Simulation summary

With HSE03, we obtain for GeTi₂VO₈ (Cmm2, orthorhombic) (remark: doubtful) a calculated width of the largest electronic gap close to EF of 2.340 eV.
With HSEsol, we obtain for zinc-blende cadmium selenide (F4̄3m, cubic) a calculated width of the largest electronic gap close to EF of 1.351 eV and a calculated occupied-unoccupied gap of 1.351 eV. Experiment gives it a band gap of 1.7 eV (sphalerite, 300 K, direct).
With hybrid DFT (HSE06), we obtain for a two-dimensional (2D) nanosheet of HfZr₂Se₆ a calculated width of the largest electronic gap close to EF of 1.085 eV and a calculated occupied-unoccupied gap of 1.085 eV.
Calculations on Bi substituting for Si in Ge3Si3N8 (R3) (1 in 6) with mBJ yield a calculated width of the largest electronic gap close to EF of 1.334 eV and a calculated occupied-unoccupied gap of 0.559 eV.
With WC, we obtain for a Si substitutional (Si_C) in carbon (Fd3̄m, cubic) (sublattice concentration 1/32) a calculated width of the largest electronic gap close to EF of 3.650 eV and a calculated occupied-unoccupied gap of 3.650 eV. When undoped C (diamond, Fd-3m) is measured, the band gap is 5.33 eV.
With PBEsol+D3(BJ), we obtain for a neutral N vacancy (V_N) (site 1 of 2) in beta-germanium nitride (P6₃/m, hexagonal) (supercell size: 28 atoms) a calculated width of the largest electronic gap close to EF of 0.382 eV and a calculated occupied-unoccupied gap of 0.000 eV.
With hybrid DFT (HSE06), we obtain for Cl substituting for Se (site 3 of 3) in InGa3Se3S (P3m1) (8.33% Cl) (remark: doubtful: a missing or small moment may come from starting with too little spin, or none) a calculated width of the largest electronic gap close to EF of 0.987 eV, a calculated occupied-unoccupied gap of 0.000 eV, a total magnetization of the cell of 0.000 μ_B and a maximum local spin moment of 0.000 μ_B.
With HSE06@PBE, we obtain for GeSi₅N₈ (Pm, monoclinic) a calculated width of the largest electronic gap close to EF of 5.458 eV and a calculated occupied-unoccupied gap of 5.458 eV.
Calculations on a neutral Te vacancy (V_Te) (next to 3 Ge and 3 Sb) in a sheet of GST124 (supercell size: 28 atoms) with WC yield a calculated width of the largest electronic gap close to EF of 0.275 eV and a calculated occupied-unoccupied gap of 0.275 eV.
Calculations on a Sn-on-Al substitution (Sn_Al) in wurtzite aluminum phosphide (doped with 5.56% tin) with DFT (LDA) yield a calculated width of the largest electronic gap close to EF of 1.418 eV and a calculated occupied-unoccupied gap of 0.000 eV. As measured, undoped AlP (zinc blende, F-43m) has a band gap of 2.43 eV (298 K).
With DFT (r2SCAN), we obtain for a neutral Ge vacancy in GeSi2O6 (C2) (36-atom cell) a calculated width of the largest electronic gap close to EF of 3.233 eV and a calculated occupied-unoccupied gap of 0.409 eV.
With revPBE, we obtain for an In-on-Cd substitution (In_Cd) in CdZnSeTe (R3m, rhombohedral) (sublattice concentration 1/7) a calculated width of the largest electronic gap close to EF of 0.740 eV and a calculated occupied-unoccupied gap of 0.000 eV.
With hybrid DFT (HSE06), we obtain for a Hg-on-Al substitution (Hg_Al) in B3 aluminum arsenide (sublattice concentration 1/27) (remark: doubtful: the step to a band edge, which was taken from another method's bands, may not hold here) a calculated width of the largest electronic gap close to EF of 1.862 eV and a calculated occupied-unoccupied gap of 0.026 eV. Experiment gives undoped AlAs (zincblende, F-43m) a band gap of 2.15 eV (298 K).
Calculations on a Si-on-B substitution (Si_B) in InB₂N₃ (P6₃/mcm, hexagonal) (sublattice concentration 1/12) with DFT (LDA) yield a calculated width of the largest electronic gap close to EF of 1.133 eV and a calculated occupied-unoccupied gap of 0.000 eV.
With DFT (PBE), we obtain for a neutral Si-on-Sn antisite (Si_Sn) (site 1 of 2) in Sn₂Si₃C₅ (Cm, monoclinic) (supercell size: 30 atoms) a calculated width of the largest electronic gap close to EF of 1.214 eV and a calculated occupied-unoccupied gap of 1.214 eV.
Calculations on Sc₂InGaO₆ (R3, rhombohedral) with hybrid DFT (HSE06) yield a calculated width of the largest electronic gap close to EF of 5.003 eV and a calculated occupied-unoccupied gap of 5.003 eV.
Calculations on a neutral Se-on-S antisite (Se_S) (site 2 of 3) in WMoS₃Se (P3m1, trigonal) (supercell size: 24 atoms) with GFN1-xTB (tight binding) (remark: doubtful: it relaxed to a cell whose proportions differ from the given one's by over 8%) yield a calculated width of the largest electronic gap close to EF of 0.880 eV and a calculated occupied-unoccupied gap of 0.880 eV.
Calculations on HZO (I4̄m2, tetragonal) with HSE06@PBE yield a calculated width of the largest electronic gap close to EF of 6.027 eV and a calculated occupied-unoccupied gap of 6.027 eV.
With hybrid DFT (HSE06), we obtain for a sheet of AgP2BiSe6 a calculated width of the largest electronic gap close to EF of 2.446 eV and a calculated occupied-unoccupied gap of 2.446 eV.
Calculations on Ta₃NbO₁₀ (Amm2, orthorhombic) with hybrid DFT (HSE06) yield a calculated width of the largest electronic gap close to EF of 4.077 eV and a calculated occupied-unoccupied gap of 4.077 eV.
With PBE+D3(BJ), we obtain for a Cl-on-Se substitution (Cl_Se) in ZrSSe (P3m1, trigonal) (sublattice concentration 1/9) a calculated width of the largest electronic gap close to EF of 0.551 eV and a calculated occupied-unoccupied gap of 0.000 eV. Experimentally, ZrSSe (P-3m1) has a band gap of 1.46 eV (single crystal, n-type, approximate).
With DFT (PBE), we obtain for a neutral O interstitial in ZnHfO3 (R3c) (40-atom cell) a calculated width of the largest electronic gap close to EF of 3.531 eV and a calculated occupied-unoccupied gap of 3.531 eV.
With r2SCAN+rVV10, we obtain for skutterudite iridium triantimonide a calculated width of the largest electronic gap close to EF of 0.369 eV and a calculated occupied-unoccupied gap of 0.369 eV.
Calculations on sodium iron trifluoride (Cmcm, orthorhombic) with PBEsol+U (remark: doubtful) yield a calculated width of the largest electronic gap close to EF of 1.820 eV.